First-principles data

ordered Na0.5Li1.5SO4 [P-3, No. 147] by HSE06 => magnetization M 0.00 Bohr magnetons per atom
TlAgB2Se4 [P2/m, No. 10] by r²SCAN+rVV10 => magnetization M 0.00 Bohr magnetons per atom
LuY2H6 [P4/nmm] by r2SCAN => magnetization M 0.00 Bohr magnetons per atom
barium monogermanide (BaGe) [Cmcm, No. 63] by PBE => magnetization M 0.00 Bohr magnetons per atom
lithium metaaluminate (LiAlO2) [I-42d, No. 122] by r2SCAN => magnetization M 0.00 Bohr magnetons per atom
KLuO2 [R-3m] by r²SCAN+rVV10 => magnetization M 0.00 Bohr magnetons per atom
PdIn [Fm-3m] by r2SCAN => magnetization M 0.00 Bohr magnetons per atom
PaRhP [P-3m1, No. 164] by r2SCAN (remark: the magnetic order is undecided) => magnetization M 0.13 Bohr magnetons per atom
Lu(CN2)Cl [Cccm, No. 66] by PBE => magnetization M 0.00 Bohr magnetons per atom
SbBO3 [Pna21] by r²SCAN+D4 => magnetization M 0.00 Bohr magnetons per atom
PtSnTe [P213, No. 198] by r2SCAN => magnetization M 0.00 Bohr magnetons per atom
Ca2P2S6 [P21/c, No. 14] by r2SCAN => magnetization M 0.00 Bohr magnetons per atom
YZrPt4 [Amm2, No. 38] by r2SCAN => magnetization M 0.00 Bohr magnetons per atom
Mn4OSe3 [R3m, No. 160] by r2SCAN => magnetization M 1.25 Bohr magnetons per atom
CsAuBr3 [I4/mcm, No. 140] by r²SCAN+rVV10 => magnetization M 0.00 Bohr magnetons per atom
FeCoIr2 [Pmm2, No. 25] by r2SCAN => magnetization M 0.00 Bohr magnetons per atom
RbNa2PtAu [I4mm, No. 107] by r2SCAN => magnetization M 0.00 Bohr magnetons per atom
Ce2Al3Sn3 [Pmmm, No. 47] by r2SCAN => magnetization M 0.00 Bohr magnetons per atom
K2AgCl3 [P63/mmc, No. 194] by r²SCAN+rVV10 => magnetization M 0.00 Bohr magnetons per atom
barium monoaluminate (BaAl2O4) [Ima2, No. 46] by r2SCAN => magnetization M 0.00 Bohr magnetons per atom
LiV4C4 [I4/m, No. 87] by r2SCAN => magnetization M 0.00 Bohr magnetons per atom
Ni3AsO6 [P2/m] by r²SCAN+U => magnetization M 0.10 Bohr magnetons per atom
Rb2MgHfS4 [C2] by r²SCAN+rVV10 => magnetization M 0.00 Bohr magnetons per atom
AuAsO4 [C2/c, No. 15] by r2SCAN => magnetization M 0.00 Bohr magnetons per atom